Crystal & Case & Method & Remark & Result \\
\hline
bare InN(11$\bar{2}$0) & reaction NH3(g) → NH2* + H* (dissociative adsorption; NH2 goes to the In atom and H to the N atom) at two bonded surface atoms (bare In and bare N), A = 1.40 nm² per surface cell & r2SCAN+rVV10 & this method missed its lab check on barriers & ΔE‡ (from the adsorbed state) 1.21 eV; E$_{TS}$ relative to separated reactants -0.35 eV; energy barrier of the reverse step 1.03 eV \\
β-Si$_3$N$_4$(10$\bar{1}$0) slab capped with 4.5 NH$_2$/nm² and 4.5 NH/nm² & etch step (*N)3Si(NH2) + HF(g) + HF(g) → (*N)3SiF + HF(g) + NH3(g) (HF replacing NH2, with a second HF as the proton's relay), simulation cell of 1.32 nm² & rev-vdW-DF2//r2SCAN+rVV10 & r2SCAN+rVV10 missed its lab check on barriers; a higher saddle may lie on the way; the saddle covers only a later part of the step; the saddle covers only part of the step & barrier height ΔE‡ above the adsorbed pre-reaction complex 1.03 eV; TS energy relative to isolated reactants -0.89 eV; backward barrier from the surface-bound products 0.91 eV \\
otherwise unpassivated Si(001)-(2×1) & reaction SnCl3* → SnCl2* + Cl* (decomposition of an adsorbed fragment; the group's Cl moves to a surface Si atom that is three or more bonds from its site, and its Sn atom bonds to a surface Si atom that is three or more bonds from its site) at the two atoms of one dimer (Si-SnCl3 and Si-Cl), A = 2.36 nm² per surface cell & RPBE//r2SCAN+rVV10 & r2SCAN+rVV10 missed its lab check on barriers; a higher saddle may lie on the way; may be too high, as neighbouring dimers tilt alike at a saddle; the saddle covers only a later part of the step; the surface rearranged as it relaxed & barrier height with respect to the start of the path 0.05 eV; overall activation energy, largest rise from any state to a later one 0.06 eV \\
clean GaP(001)-2×4 with heterodimers & reaction PH2C(CH3)3(g) → PHC(CH3)3* + H* (dissociative adsorption; PHC(CH3)3 goes to the Ga atom and H to the P atom) at the two atoms of one dimer (bare Ga and bare P), in-plane supercell area of 2.36 nm² & rev-vdW-DF2//r2SCAN+rVV10 & r2SCAN+rVV10 missed its lab check on barriers & intrinsic activation energy (adsorbed state to transition state) 1.01 eV; TS energy relative to isolated reactants 0.04 eV; E$_a$ (reverse) 0.96 eV \\
bare alpha-quartz SiO$_2$ (0001) with bridging-oxygen (siloxane) termination & reaction WF6 → WF5* + F* (dissociative adsorption), in-plane supercell area of 1.44 nm² & RPBE//r2SCAN+rVV10 & r2SCAN+rVV10 missed its lab check on barriers; may be largely strain & intrinsic activation energy (adsorbed state to transition state) 3.33 eV; TS energy relative to isolated reactants 3.49 eV; overall activation energy (maximum energy increase from any state to any later state) 3.49 eV \\
(2×2) reconstruction of clean InP(111)A & reaction SiH4(g) → SiH3* + H* (dissociative adsorption; SiH3 goes to the P atom and H to the In atom) at two bonded surface atoms (bare In and bare P), A = 1.80 nm² per surface cell & HSE06-D3(BJ)//r2SCAN+rVV10 & r2SCAN+rVV10 missed its lab check on barriers & ΔE‡ (from the adsorbed state) 0.97 eV; E$_{TS}$ relative to separated reactants 0.65 eV; energy barrier of the reverse step 0.90 eV; overall activation energy, largest rise from any state to a later one 0.97 eV \\
bare GaN(10$\bar{1}$0) with an in-plane strain of +1.5% & reaction NH3(g) → NH2* + H* (dissociative adsorption; NH2 goes to the Ga atom and H to the N atom) at two bonded surface atoms (bare Ga and bare N), A = 1.35 nm² per surface cell & r2SCAN+rVV10 & this method missed its lab check on barriers & ΔE‡ (from the adsorbed state) 0.81 eV; E$_{TS}$ relative to separated reactants -0.81 eV; energy barrier of the reverse step 1.15 eV \\
F-terminated α-Al$_2$O$_3$(0001) (15.3 F/nm²) & ligand transfer F* + TaCl5 → Cl* + TaFCl4, which hands Cl to a top Al atom (originally bonded to 3 O and 3 F), surface area of 1.37 nm² per cell & RPBE//r2SCAN+rVV10 & r2SCAN+rVV10 missed its lab check on barriers; a lower path may exist; a surface atom is also pulled from its site & barrier height measured from the adsorbed state 2.17 eV; transition state energy with respect to the separated reactants 2.54 eV; reverse activation energy from an intermediate 0.50 eV \\